Computed values

1. ordered Hf<sub>0.5</sub>Zr<sub>0.5</sub>O<sub>2</sub> [Pc, No. 7], (Si<sub>Hf</sub> + La<sub>Zr</sub>) complex, polar orthorhombic phase, Hf and Zr in alternate (001) planes, charge -1, atom: O with 1 Si at 1.65 Å, 1 Zr at 2.19 Å and 1 La at 2.40 Å, 1.7 Å from the defect: HSE06 ΔSCF on r²SCAN geometries (remark: such values missed their lab check) core-level O 1s binding-energy shift (relative to the same site in the perfect crystal) 0.39 eV, core-level O 1s binding-energy shift (relative to the mean over O's sites in the perfect crystal) 0.15 eV
2. a-Ga<sub>2</sub>O<sub>3</sub>, O atom (neighbours Ga at 1.83 Å (which has 4 O), Ga at 1.89 Å (4 O), Ga at 1.94 Å (5 O)), defect-free, quenched sample 6: LAK ΔSCF on r²SCAN geometries (remark: not checked against measurements; a learned potential made the glass) core-level O 1s binding-energy shift (relative to its element's mean in the defect-free film) 0.46 eV
3. Si(001) with an overlayer of Al<sub>2</sub>O<sub>3</sub>, O atom (bonded to 2 Si at 1.65 Å with an angle of 149°; 3.5 Å from the defect's centre; 0.2 Å into the Si from the interface) at an O vacancy (charge 0; 2.8 Å into the amorphous Al2O3 from the interface) in a stack: HSE06 ΔSCF (remark: atoms' shifts narrowly missed their lab check; one small model of the interface; includes this model's interface dipole) core-level O 1s binding-energy shift (relative to the mean line inside the amorphous Al2O3 without the defect) -0.37 eV
4. hexagonal lanthanum oxide, (O<sub>i</sub> + Hf<sub>La</sub>) complex, charge +1, on the O site with 6 La at 2.73 Å, atom: O with 1 O at 1.47 Å, 1 Hf at 2.24 Å and 3 La at 2.50 to 3.11 Å, part of the defect: PBEsol ΔSCF on r²SCAN geometries (remark: such values missed their lab check) core-level O 1s binding-energy shift (relative to the mean over O's sites in the perfect crystal) 2.86 eV
5. amorphous In-Ga-Zn oxide (In:Ga:Zn = 2:1:2), O atom (neighbours Ga at 1.88 Å (which has 5 O), Zn at 2.04 Å (4 O), In at 2.18 Å (4 O), In at 2.25 Å (6 O); 2.43 Å from the defect) at an O vacancy (charge +2; the missing O was bonded to 2 In and 1 Zn; nearest metals In at 1.7 Å, In at 2.4 Å, Zn at 2.8 Å, Ga at 3.1 Å and Zn at 3.5 Å): r²SCAN ΔSCF (remark: not checked against measurements; a learned potential made the glass; without the cell's charged background, about 0.2 eV higher per unit of positive charge) core-level O 1s binding-energy shift (relative to its element's mean in the defect-free film) 0.72 eV
6. Si(001) with an overlayer of SiO<sub>2</sub>, O atom (bonded to 2 Si at 1.64 Å with an angle of 154°; 3.8 Å from the defect's centre; 0.3 Å into the Si from the interface) at a Si dangling bond (backed by three Si, a model of the Pb1 centre) with added S (charge -1; at the interface) in a stack: HSE06 ΔSCF (remark: atoms' shifts narrowly missed their lab check; one small model of the interface) core-level O 1s binding-energy shift (relative to the same atom without the defect) -0.54 eV
7. all-amorphous HfO<sub>2</sub>-on-In<sub>2</sub>O<sub>3</sub> stack, O atom (bonded to 1 H at 1.05 Å, 2 Hf at 2.15 Å and 1 In at 2.26 Å; bonded to the added H; 1.7 Å into the amorphous HfO2 from the interface) at Al on In's site with added H (charge +1; 1.0 Å into the amorphous HfO2 from the interface) in a stack: HSE06 ΔSCF (remark: atoms' shifts narrowly missed their lab check; one small model of the interface) core-level O 1s binding-energy shift (relative to the same atom without the defect) 1.69 eV
8. amorphous In-Ga-Zn oxide (In:Ga:Zn = 3:2:1), O atom (neighbours Ga at 1.83 Å (which has 5 O), In at 2.07 Å (5 O), In at 2.13 Å (6 O)), defect-free, quenched sample 7: LAK ΔSCF on r²SCAN geometries (remark: not checked against measurements; a learned potential made the glass) core-level O 1s binding-energy shift (relative to its element's mean in the defect-free film) 0.14 eV
9. SiO2 on 4H-SiC(11-20), O atom (bonded to 2 Si at 1.61 to 1.62 Å with an angle of 116°; 4.1 Å from the defect's centre; 1.4 Å into the amorphous SiO2 from the interface) at Si on C's site (charge 0; 2.0 Å into the 4H-SiC from the interface) in a stack: HSE06 ΔSCF (remark: atoms' shifts narrowly missed their lab check; one small model of the interface) core-level O 1s binding-energy shift (relative to the same atom without the defect) -0.29 eV
10. non-crystalline Ga-Zn oxide of metal composition Ga:Zn = 1:1, O atom (neighbours Ga at 1.87 Å (which has 4 O), Ga at 1.93 Å (4 O), Zn at 1.97 Å (3 O), Ga at 2.19 Å (5 O); 3.08 Å from the defect) at interstitial H (charge -1; as H on metal; nearest metals Zn at 1.6 Å, Zn at 2.2 Å, Zn at 2.4 Å, Zn at 2.8 Å and Ga at 2.8 Å): HSE06 ΔSCF on r²SCAN geometries (remark: not checked against measurements; a learned potential made the glass; usually not the lowest form at this charge; includes a lasting rearrangement of the glass; without the cell's charged background, about 0.2 eV higher per unit of positive charge) core-level O 1s binding-energy shift (relative to its element's mean in the defect-free film) 0.62 eV
11. monoclinic-phase HfO<sub>2</sub>(010) capacitor with Mo(110) electrodes and 5.6 excess O atoms per nm², O atom (bonded to 1 Mo at 1.93 Å and 1 Hf at 1.98 Å with an angle of 111°; 2.4 Å from the defect's centre; 2.0 Å into the monoclinic HfO2(010) from the electrode's outer plane) at interstitial H (4.1 Å into the monoclinic HfO2(010) from the electrode's outer plane) in a stack: LAK ΔSCF on r²SCAN geometries (remark: atoms' shifts narrowly missed their lab check; one small model of the interface; includes a wider rearrangement of the stack; atoms move off their sites; the shift's zero is unsure by a few tenths of an eV) core-level O 1s binding-energy shift (relative to the mean line 3 to 5.5 Å from the metal in the monoclinic HfO2(010) without the defect) -1.59 eV
12. all-amorphous ZrO<sub>2</sub>-on-Al<sub>2</sub>O<sub>3</sub> stack, O atom (bonded to 3 Al at 1.73 to 1.82 Å; 4.3 Å from the defect's centre; 3.0 Å into the amorphous Al2O3 from the interface) at an O vacancy (charge +1; spin moment 1 μB; 0.5 Å into the amorphous Al2O3 from the interface) in a stack: HSE06 ΔSCF (remark: atoms' shifts narrowly missed their lab check; one small model of the interface; the mean of any spin-split line; includes this model's interface dipole) core-level O 1s binding-energy shift (relative to the mean line inside the amorphous ZrO2 without the defect) 0.57 eV
13. m-zirconia, (Nb<sub>Zr</sub> + C<sub>O</sub>) complex, charge +3, on the O site with 3 Zr at 2.05 to 2.16 Å, atom: O with 1 C at 1.49 Å, 1 Nb at 2.13 Å and 2 Zr at 2.36 to 2.51 Å, 1.5 Å from the defect: HSE06 ΔSCF on r²SCAN geometries (remark: such values missed their lab check) core-level O 1s binding-energy shift (relative to the same site in the perfect crystal) 2.31 eV, core-level O 1s binding-energy shift (relative to the mean over O's sites in the perfect crystal) 2.06 eV
14. partially F-terminated AlN(0001) (three F to every four top Al atoms), O atom (bonded to H and C, and to Al of the surface; donating an H bond to F) of intact adsorbed EtOH, coverage 1.00 per nm²: PBEsol ΔSCF on r²SCAN+rVV10 geometries (remark: not checked against measurements; the slab has an unscreened polarization field; a bond of the surface opens) core-level O 1s binding-energy shift (relative to O bonded to H and C in gaseous EtOH) 0.96 eV
15. amorphous Ga-Zn oxide (Ga:Zn = 1:5), O atom (neighbours Zn at 1.90 Å (which has 4 O), Zn at 1.92 Å (5 O), Zn at 1.96 Å (4 O); 2.74 Å from the defect) at an O vacancy holding two H (charge 0; as two H on metals; the missing O was bonded to 1 Ga and 3 Zn; nearest metals Ga at 1.6 Å, Zn at 2.1 Å, Zn at 2.2 Å, Zn at 3.0 Å and Zn at 3.5 Å): r²SCAN ΔSCF (remark: not checked against measurements; a learned potential made the glass; includes a lasting rearrangement of the glass) core-level O 1s binding-energy shift (relative to its element's mean in the defect-free film) -0.91 eV
16. hydroxylated (0001) surface of α-Al<sub>2</sub>O<sub>3</sub> with a bridging OH density of 15.3 nm⁻², O atom (in C3H7AlO; bonded to C and Al) of the adsorbed product of the step O-H* + O-AlMe(OiPr)* → (O)2Al(OiPr)* + CH4 (earlier: AlMe2(OiPr) monomer binds at O-H and loses Me as CH4), coverage 0.73 per nm²: r²SCAN ΔSCF on r²SCAN+rVV10 geometries (remark: its lab check passed, but had no case like this; the product may have lower forms) core-level O 1s binding-energy shift (relative to the substrate's own line) 0.55 eV, initial-state part of the O 1s shift (relative to the substrate's own line) -0.04 eV, final-state (screening) part of the O 1s shift (relative to the substrate's own line) 0.59 eV
17. amorphous Al2O3 on amorphous InGa3Zn2O8, O atom (bonded to 1 Al at 1.78 Å, 1 Ga at 1.87 Å and 1 In at 2.35 Å; bonded to the added Al; 3.9 Å into the amorphous InGa3Zn2O8 from the interface) at Al on Ga's site (charge 0; 2.1 Å into the amorphous InGa3Zn2O8 from the interface) in a stack: r²SCAN ΔSCF on HSE06 geometries (remark: atoms' shifts narrowly missed their lab check; one small model of the interface) core-level O 1s binding-energy shift (relative to the same atom without the defect) -0.07 eV
18. non-crystalline In-Zn oxide of metal composition In:Zn = 1:3, O atom (neighbours Zn at 1.92 Å (which has 4 O), Zn at 1.93 Å (4 O), Zn at 1.97 Å (4 O), Zn at 1.97 Å (3 O); 2.5 Å from the defect) at an O vacancy with one H 2.4 Å away (charge -1; as H on metal; the missing O was bonded to 1 In and 3 Zn; the metals nearest to the vacant site are In at 1.7 Å, Zn at 1.8 Å, Zn at 2.0 Å, Zn at 2.3 Å and In at 3.3 Å): HSE06 ΔSCF on r²SCAN geometries (remark: not checked against measurements; a learned potential made the glass; it may ionize in a larger cell; metals trap two of the electrons, and in HSE06 such forms are almost never as stable as charge +1; without the cell's charged background, about 0.2 eV higher per unit of positive charge) core-level O 1s binding-energy shift (relative to its element's mean in the defect-free film) -0.52 eV
19. amorphous In-Ga-Zn oxide (In:Ga:Zn = 5:1:3), O atom (neighbours Ga at 1.89 Å (which has 4 O), Zn at 2.02 Å (4 O), In at 2.24 Å (6 O), In at 2.35 Å (5 O); 3.54 Å from the defect) at an O vacancy with one H 3.7 Å away (charge +1; as H on metal; the missing O was bonded to 3 In and 1 Zn; the metals nearest to the vacant site are Zn at 1.6 Å, In at 2.1 Å, In at 2.6 Å, Zn at 3.0 Å and In at 3.0 Å): HSE06 ΔSCF on r²SCAN geometries (remark: not checked against measurements; a learned potential made the glass; without the cell's charged background, about 0.2 eV higher per unit of positive charge) core-level O 1s binding-energy shift (relative to its element's mean in the defect-free film) 0.08 eV
20. all-amorphous HfO<sub>2</sub>-on-Al<sub>2</sub>O<sub>3</sub> stack, O atom (bonded to 3 Al at 1.77 to 1.84 Å; 3.4 Å from the defect's centre; 4.7 Å into the amorphous Al2O3 from the other interface) at an O vacancy (charge +2; 5.1 Å into the amorphous Al2O3 from the interface) in a stack: r²SCAN ΔSCF on HSE06 geometries (remark: atoms' shifts narrowly missed their lab check; one small model of the interface; includes a wider rearrangement of the stack) core-level O 1s binding-energy shift (relative to the same atom without the defect) 1.74 eV
21. amorphous mixed oxide of indium, gallium and zinc in the atomic proportions 1:4:1, O atom (neighbours Ga at 1.82 Å (which has 4 O), Ga at 1.98 Å (5 O), In at 2.22 Å (5 O)), defect-free, quenched sample 7: r²SCAN ΔSCF (remark: not checked against measurements; a learned potential made the glass) core-level O 1s binding-energy shift (relative to its element's mean in the defect-free film) -0.27 eV
22. all-amorphous HfO<sub>2</sub>-on-In<sub>3</sub>GaZn<sub>2</sub>O<sub>8</sub> stack, O atom (bonded to 4 Hf at 2.03 to 2.42 Å; 4.8 Å into the amorphous HfO2 from the interface) in a stack: r²SCAN ΔSCF on HSE06 geometries (remark: atoms' shifts narrowly missed their lab check; one small model of the interface) core-level O 1s binding-energy shift (relative to the mean line inside the amorphous HfO2) 0.23 eV
23. SiO<sub>2</sub> on strained Si<sub>0.5</sub>Ge<sub>0.5</sub>(001) lattice-matched in plane to Si, O atom (bonded to 2 Si at 1.62 to 1.64 Å with an angle of 138°; 2.5 Å from the defect's centre; 0.8 Å into the Si0.5Ge0.5 from the interface) at interstitial H (charge -1; 1.0 Å into the amorphous SiO2 from the interface) in a stack: HSE06 ΔSCF (remark: atoms' shifts narrowly missed their lab check; one small model of the interface; the alloy is an ordered stand-in; includes a wider rearrangement of the stack; atoms move off their sites; includes this model's interface dipole) core-level O 1s binding-energy shift (relative to the mean line inside the amorphous SiO2 without the defect) -1.96 eV
24. α-cristobalite SiO<sub>2</sub> (101) with silanol number α<sub>OH</sub> = 4.9 nm⁻² (single silanols), O atom (in C4H12NO3Si; bonded to 2 O; accepting an H bond from O) of the adsorbed product of the step O-SiH2(NEt2)* + O3 → O-SiH2(NEtCHMe-OOOH)* (earlier: SiH2(NEt2)2 binds at O-H and loses NEt2 as HNEt2), coverage 0.61 per nm²: HSE06 ΔSCF on r²SCAN+rVV10 geometries (remark: not checked against measurements; the product may have lower forms; less sure, as electrons probably drifted into a level that the hole pulls down) core-level O 1s binding-energy shift (relative to O bonded to 2 O in gaseous O3) -6.68 eV
25. non-crystalline In-Zn oxide of metal composition In:Zn = 1:5, O atom (of a hydroxyl; neighbours Zn at 1.98 Å (which has 3 O), Zn at 2.02 Å (4 O), Zn at 2.34 Å (6 O); H at 1.002 Å; 1.0 Å from the defect) at interstitial H (charge -1; as a hydroxyl; nearest metals Zn at 2.4 Å, Zn at 2.5 Å, Zn at 2.7 Å, Zn at 2.8 Å and Zn at 2.8 Å): HSE06 ΔSCF on r²SCAN geometries (remark: a learned potential made the glass; it may ionize in a larger cell; metals trap two of the electrons, and in HSE06 such forms are almost never as stable as charge +1; without the cell's charged background, about 0.2 eV higher per unit of positive charge) core-level O 1s binding-energy shift (relative to its element's mean in the defect-free film) 0.36 eV
26. SiO<sub>2</sub>-covered GaN(1-100), O atom (bonded to 1 H at 0.97 Å, 1 Si at 1.71 Å and 1 Ga at 2.00 Å; 1.7 Å from the defect's centre; 0.9 Å into the amorphous SiO2 from the interface) at a Ga dangling bond (backed by three N) with added H (charge +2; 0.3 Å into the amorphous SiO2 from the interface) in a stack: r²SCAN ΔSCF on HSE06 geometries (remark: atoms' shifts narrowly missed their lab check; one small model of the interface; the passivant doesn't stay bonded at the defect; a bond of the stack has broken; the defect has rebonded away from its first site) core-level O 1s binding-energy shift (relative to the same atom without the defect) 4.37 eV
27. bare (101) surface of anatase TiO<sub>2</sub>, O atom (bonded to Ru; one of 2 alike) of intact adsorbed RuO4, coverage 0.86 per nm²: HSE06 ΔSCF on r²SCAN+rVV10 geometries (remark: not checked against measurements; less sure, as electrons probably drifted into a level that the hole pulls down) core-level O 1s binding-energy shift (relative to O bonded to Ru in gaseous RuO4) -1.16 eV
28. TiN(001)/a-Al<sub>2</sub>O<sub>3</sub>/TiN(001) stack, O atom (bonded to 3 Al at 1.73 to 1.82 Å; 2.6 Å from the defect's centre; 3.7 Å into the amorphous Al2O3 from the electrode's outer plane) at N on O's site (2.1 Å into the amorphous Al2O3 from the electrode's outer plane) in a stack: r²SCAN ΔSCF (remark: atoms' shifts narrowly missed their lab check; one small model of the interface; the stack has a lower, rebuilt form) core-level O 1s binding-energy shift (relative to the same atom without the defect) -0.44 eV
29. surface-fluorinated monoclinic HfO<sub>2</sub>(001) bearing 7.6 bridging fluorine atoms per square nanometer, O atom (bonded to O and 2 Hf of the surface) of adsorbed atomic O, coverage 0.95 per nm²: PBEsol ΔSCF on r²SCAN+rVV10 geometries (remark: not checked against measurements; one of several forms of this termination; the surface is metastable, as it has a lower form; less sure, as electrons probably drifted into a level that the hole pulls down) core-level O 1s binding-energy shift (relative to O bonded to 2 H in gaseous H2O) -1.58 eV
30. HfO<sub>2</sub>/SiO<sub>2</sub>/strained-Si<sub>0.75</sub>Ge<sub>0.25</sub>(001) stack (Si in-plane lattice parameter), added O atom (bonded to 1 H at 0.96 Å and 1 Si at 1.64 Å with an angle of 119°; 0.4 Å into the amorphous SiO2 from the Si0.75Ge0.25/SiO2 interface at the channel's upper face) at a Si dangling bond (backed by one Ge, one O and one Si) with added OH (charge 0; 0.2 Å into the amorphous SiO2 from the Si0.75Ge0.25/SiO2 interface at the channel's upper face) in a stack: PBEsol ΔSCF on HSE06 geometries (remark: atoms' shifts narrowly missed their lab check; one small model of the interface; the alloy is an ordered stand-in) core-level O 1s binding-energy shift (relative to the mean line inside the amorphous SiO2 on the channel's upper face without the defect) -0.58 eV, initial-state part of the O 1s shift (relative to the mean line inside the amorphous SiO2 on the channel's upper face without the defect) -0.18 eV, final-state (screening) part of the O 1s shift (relative to the mean line inside the amorphous SiO2 on the channel's upper face without the defect) -0.40 eV
31. cubic Y2O3 [Ia-3], Ge on Y's site next to Si on Y's site, charge +2, on the Y site with 6 O at 2.25 to 2.33 Å, atom: O with 1 Ge at 1.78 Å and 2 Y at 2.36 to 2.39 Å, 1.8 Å from the defect: r²SCAN ΔSCF (remark: such values missed their lab check) core-level O 1s binding-energy shift (relative to the perfect crystal) 1.09 eV, initial-state part of the O 1s shift (relative to the perfect crystal) 1.03 eV, final-state (screening) part of the O 1s shift (relative to the perfect crystal) 0.06 eV
32. a-InGaZnO<sub>4</sub>, O atom (neighbours Ga at 1.77 Å (which has 4 O), Ga at 1.82 Å (4 O); 3.6 Å from the defect) at an O vacancy with one H 2.1 Å away (charge -1; as H on metal; the missing O was bonded to 1 Ga and 2 Zn; the metals nearest to the vacant site are Zn at 1.4 Å, Ga at 1.6 Å, Zn at 2.8 Å, Zn at 3.4 Å and Zn at 3.6 Å): r²SCAN ΔSCF (remark: not checked against measurements; a learned potential made the glass; metals trap two of the electrons, and in HSE06 such forms are almost never as stable as charge +1; without the cell's charged background, about 0.2 eV higher per unit of positive charge) core-level O 1s binding-energy shift (relative to its element's mean in the defect-free film) -0.18 eV